Calculated properties

r2SCAN run on NaGdSiS4 in P21 finished: nearest neighbours (Si–S) = 2.09 Å, nearest neighbours (Gd–S) = 2.77 Å, nearest neighbours (Na–S) = 2.90 Å
r2SCAN run on Mn8Nb3Ta in P1 finished: nearest neighbours (Mn–Mn) = 2.40 Å, nearest neighbours (Nb–Mn) = 2.81 Å, nearest neighbours (Ta–Mn) = 2.82 Å
r2SCAN run on Sn2Pd5La in Immm finished: nearest neighbours (Pd–Sn) = 2.63 Å, nearest neighbours (La–Pd) = 2.91 Å
r2SCAN run on GaIn8Ag3 in Pm-3m finished: nearest neighbours (Ag–In) = 2.87 Å, nearest neighbours (In–Ga) = 2.89 Å
r2SCAN run on Pd4La2As3P in P-4m2 finished: nearest neighbours (Pd–As) = 2.47 Å, nearest neighbours (Pd–P) = 2.47 Å, nearest neighbours (La–As) = 3.27 Å
r2SCAN+rVV10 run on BeRbBr3 in C2/m finished: nearest neighbours (Be–Br) = 2.14 Å, nearest neighbours (Rb–Br) = 3.50 Å
r2SCAN run on Ni3As2Se2 in C2/m finished: nearest neighbours (Ni–Se) = 2.37 Å, nearest neighbours (Ni–As) = 2.39 Å
r2SCAN run on LaGeN2 in C2/c finished: nearest neighbours (Ge–N) = 1.86 Å, nearest neighbours (La–N) = 2.36 Å
r2SCAN+U run on Li2Cu3Se4O14 in C2/c finished: nearest neighbours (Se–O) = 1.64 Å, nearest neighbours (Cu–O) = 1.90 Å, nearest neighbours (Li–O) = 1.98 Å
r2SCAN run on Rb2SeO3 in P321 finished: nearest neighbours (Se–O) = 1.69 Å, nearest neighbours (Rb–O) = 2.76 Å
r2SCAN+rVV10 run on K4SI2 in I4/mmm finished: nearest neighbours (K–S) = 2.93 Å, nearest neighbours (K–I) = 3.45 Å
r2SCAN+rVV10 run on SnCu2Te3 in Fdd2 finished: nearest neighbours (Cu–Te) = 2.55 Å, nearest neighbours (Sn–Te) = 2.77 Å
r2SCAN run on K2AgAl3F12 in R-3m finished: nearest neighbours (Al–F) = 1.76 Å, nearest neighbours (Ag–F) = 2.48 Å, nearest neighbours (K–F) = 2.61 Å
r2SCAN run on SmYb4O10B3 in Cm finished: nearest neighbours (B–O) = 1.38 Å, nearest neighbours (Sm–O) = 2.29 Å, nearest neighbours (Yb–O) = 2.29 Å
r2SCAN+rVV10 run on AgLa5Te4 in Immm finished: nearest neighbours (Ag–La) = 3.12 Å, nearest neighbours (La–Te) = 3.19 Å
r2SCAN+U run on Mn9TiO20 in C2/m finished: nearest neighbours (Mn–O) = 1.90 Å, nearest neighbours (Ti–O) = 1.95 Å
r2SCAN+U run on VNpKCl6 in P-31c finished: nearest neighbours (V–Cl) = 2.52 Å, nearest neighbours (Np–Cl) = 2.76 Å, nearest neighbours (K–Cl) = 3.14 Å
r2SCAN run on HfZnSr2S5 in Cmc2_1 finished: nearest neighbours (Zn–S) = 2.24 Å, nearest neighbours (Hf–S) = 2.47 Å, nearest neighbours (Sr–S) = 2.93 Å
r2SCAN run on AlZn4 in I4/m finished: nearest neighbours (Zn–Zn) = 2.74 Å, nearest neighbours (Zn–Al) = 2.76 Å
r2SCAN+U run on TaCrYO6 in P-31c finished: nearest neighbours (Cr–O) = 1.92 Å, nearest neighbours (Ta–O) = 1.98 Å, nearest neighbours (Y–O) = 2.29 Å
r2SCAN+rVV10 run on LiKICl in P3m1 finished: nearest neighbours (Li–Cl) = 2.24 Å, nearest neighbours (Li–I) = 2.87 Å, nearest neighbours (K–Cl) = 2.99 Å
r2SCAN run on Au4Rb6F in P4/mnc finished: nearest neighbours (Rb–F) = 2.67 Å, nearest neighbours (Au–Au) = 2.86 Å
r2SCAN run on Mn4Cr5 in I4/mmm finished: nearest neighbours (Cr–Mn) = 2.61 Å, nearest neighbours (Cr–Cr) = 2.63 Å
r2SCAN run on Ga2Au8Ag in C2/m finished: nearest neighbours (Au–Ga) = 2.60 Å, nearest neighbours (Ag–Au) = 2.86 Å
r2SCAN run on SnCr4GeN2 in P-6m2 finished: nearest neighbours (Cr–N) = 1.99 Å, nearest neighbours (Cr–Ge) = 2.63 Å, nearest neighbours (Cr–Sn) = 2.86 Å
r2SCAN run on PuCrCdO6 in P-31c finished: nearest neighbours (Cr–O) = 1.95 Å, nearest neighbours (Pu–O) = 2.02 Å, nearest neighbours (Cd–O) = 2.30 Å
r2SCAN+rVV10 run on MnCuRbTe2 in I-4m2 finished: nearest neighbours (Cu–Te) = 2.69 Å, nearest neighbours (Mn–Te) = 2.69 Å, nearest neighbours (Rb–Te) = 3.74 Å
r2SCAN run on Sn4Ni8Gd3 in P6_3mc finished: nearest neighbours (Ni–Ni) = 2.40 Å, nearest neighbours (Ni–Sn) = 2.55 Å, nearest neighbours (Gd–Ni) = 3.06 Å
r2SCAN run on In2RuLa5 in Pbam finished: nearest neighbours (La–Ru) = 2.70 Å, nearest neighbours (La–In) = 3.31 Å
r2SCAN run on PbRb2F4 in Pbam finished: nearest neighbours (Pb–F) = 2.41 Å, nearest neighbours (Rb–F) = 2.79 Å
r2SCAN+rVV10 run on SnFrS3 in P-1 finished: nearest neighbours (S–S) = 2.10 Å, nearest neighbours (Sn–S) = 2.42 Å, nearest neighbours (Fr–S) = 3.55 Å
r2SCAN run on Ti2Zr3 in C2/c finished: nearest neighbours (Zr–Ti) = 2.97 Å